DFT results

- Mg2Pb3S5 (space group #12), at the lattice parameters of Pb3Cd2S5: N12 calculated band gap 1.3 eV
- SeSn2Te (space group #8): LDA calculated band gap 0.3 eV
- Br2CsH (space group #140), [110]–[001] shear strain: +1.5%: HSE06 calculated band gap 5.7 eV
- O4Ru (space group #15): rSCAN calculated band gap 2.9 eV